Nb2AlC MAX phase in No. 194, using the Nb2GaC cell parameters | WC | N(E) within ~0.2 eV of EF 0.397 states/eV per atom
cubic TaNb in No. 221, using the TaMo cell parameters | DFT (PBE) | N(E) within ~0.2 eV of EF 1.373 states/eV per atom | ⟨vF⟩ 5.693 10⁵ m/s
orthorhombic Nb3Ag in No. 65, using the Mo3Ag cell parameters | DFT (PBEsol) | N(E) within ~0.2 eV of EF 0.662 states/eV per atom | ⟨vF⟩ 4.889 10⁵ m/s | direction-averaged Drude plasma frequency 6.327 eV | orientationally averaged ρλ figure of merit 8.432 10⁻¹⁶ Ω m²
4H-Ag in P63/mmc | LDA+SOC | N(E) within ~0.2 eV of EF 0.270 states/eV per atom | ⟨vF⟩ 13.62 10⁵ m/s
tetragonal MoTaNbC3 in No. 107 | optB86b-vdW | N(E) within ~0.2 eV of EF 0.387 states/eV per atom
trigonal HfTi2CN2 in No. 164 | WC | N(E) within ~0.2 eV of EF 0.333 states/eV per atom
hexagonal tantalum diboride | r2SCAN meta-GGA | N(E) within ~0.2 eV of EF 0.319 states/eV per atom | ⟨vF⟩ 9.081 10⁵ m/s | direction-averaged Drude plasma frequency 9.349 eV | bare in-plane plasma frequency ωp,ab 9.206 eV | Drude plasma energy ħω_p along the c axis 9.629 eV | orientationally averaged ρλ figure of merit 5.726 10⁻¹⁶ Ω m²
cubic WSi in No. 221 | DFT (PBE) | N(E) within ~0.2 eV of EF 1.084 states/eV per atom | ⟨vF⟩ 4.742 10⁵ m/s | direction-averaged Drude plasma frequency 8.129 eV | orientationally averaged ρλ figure of merit 4.414 10⁻¹⁶ Ω m²